monoclinic SnO$_2$ (No. 14), (011) surface plane / r²SCAN+rVV10 / surface formation energy: 1.64 J/m^2
Sc2PtGe6 (Cmmm), (131) surface / r²SCAN / surface formation energy: 1.06 J/m^2
PbGa2S4 (Fddd), (113) surface / r²SCAN+rVV10 / surface formation energy: 0.52 J/m^2
monoclinic K$_2$B$_3$C$_2$N (No. 5), (001) surface plane / r²SCAN+rVV10 / surface formation energy: 0.16 J/m^2
InAl4N5 (P21), (100) surface / r²SCAN / surface formation energy: 2.14 J/m^2
Na2Dy2Cu4Sc2S9 (C2/m), (001) surface, another cut / r²SCAN / surface formation energy: 0.54 J/m^2
ScTi5N3 (C2/m), (001) surface / r²SCAN / surface formation energy: 2.04 J/m^2
trigonal Zr$_6$In$_4$C$_3$H$_2$ (No. 156), (0001) surface plane / r²SCAN / surface formation energy: 0.41 J/m^2